Computed values

MgCdZnSe₃ (Imm2, No. 44), substitutional Fe on the Zn site (Fe_Zn), substituted fraction x = 1/5 by r2SCAN meta-GGA -> substitution energy 1.16 eV
Ni₃Sb (Pm-3n, No. 223), substitutional Pb on the Sb site (Pb_Sb), substituted fraction x = 1/8 by AM05 (remark: doubtful: it includes the strain energy of another functional's geometry) -> substitution energy 1.53 eV